Q: What does r2SCAN give for a neutral native bismuth interstitial (Bi_i) in La5Rh2Bi (Fmmm) (32-atom cell, from the pure elements)?
A: The ΔE_f is -0.89 eV.

Task: estimate the PET-OMat-S (machine-learned potential) result for a neutral missing carbon atom (v_C) in Sc3C2 (P-3m1) (35-atom cell, C-rich).
Answer: ΔE_f 0.54 eV

Task: estimate the r2SCAN result for a neutral Sc vacancy (site 2 of 2) in Sc2BiSe (R3m) (28-atom cell, from the pure elements).
Answer: ΔE_f 1.68 eV

Q: What does PET-MAD-S 1.6 (machine-learned potential) give for a neutral C vacancy (site 5 of 6) in Ta3Nb2TiC6 (P1) (24-atom cell, from the pure elements)?
A: The ΔE_f is 0.91 eV.

Task: estimate the r²SCAN+SOC result for neutral antisite indium on the aluminum sublattice (In_Al) (site 2 of 2) in InGaAlP3 (Pm) (24-atom cell, from the pure elements).
Answer: ΔE_f 0.77 eV

Task: estimate the HSE06 result for a neutral missing nickel atom (v_Ni) (6-fold site) in CeNiZn (P-62m) (27-atom cell, from the pure elements) (remark: doubtful: it includes the strain energy of another functional's geometry).
Answer: ΔE_f 1.04 eV

Task: estimate the r2SCAN result for a neutral missing rubidium atom (v_Rb) in RbMnCl2Br (I4/mcm) (40-atom cell, from the pure elements).
Answer: ΔE_f 5.07 eV

Q: What does LAK give for a neutral missing tungsten atom (v_W) in WPt5 (R32) (24-atom cell, W-rich) (remark: doubtful: it includes the strain energy of another functional's geometry)?
A: The ΔE_f is 0.99 eV.

Task: estimate the HSE06 result for a neutral Sr vacancy (site 2 of 3) in Sr7Au3 (P63mc) (40-atom cell, Sr-rich) (remark: doubtful: it includes the strain energy of another functional's geometry).
Answer: ΔE_f 1.51 eV

Q: What does HSE06 give for a neutral native selenium interstitial (Se_i) in HgZnSe2 (Pmn21) (32-atom cell, from the pure elements)?
A: The ΔE_f is 1.70 eV.

Q: What does PBEsol give for a neutral missing yttrium atom (v_Y) (next to 3 As and 3 Te) in Y8As3Te4Se (R-3m) (32-atom cell, from the pure elements) (remark: doubtful)?
A: The ΔE_f is 2.57 eV.

Task: estimate the PBEsol result for neutral antisite silver on the aluminum sublattice (Ag_Al) (site 1 of 2) in TiAgAl2 (I-4m2) (36-atom cell, from the pure elements).
Answer: ΔE_f 0.95 eV

Q: What does PET-OMAD-S (machine-learned potential) give for a neutral missing silver atom (v_Ag) in Ag2Cu7 (P-31m) (27-atom cell, Ag-rich)?
A: The ΔE_f is 0.64 eV.

Q: What does PBEsol give for a neutral Fe vacancy (site 2 of 2) in LaFe (P63/mmc) (32-atom cell, Fe-rich)?
A: The ΔE_f is 1.22 eV.

Q: What does r2SCAN give for a neutral missing tin atom (v_Sn) (next to 3 Ge and 1 Si) in Sn2GeSi9 (P3m1) (48-atom cell, from the pure elements)?
A: The ΔE_f is 1.72 eV.

Q: What does r2SCAN give for a neutral missing aluminum atom (v_Al) in TiCoNi2Al4 (P4/mmm) (32-atom cell, from the pure elements)?
A: The ΔE_f is 2.21 eV.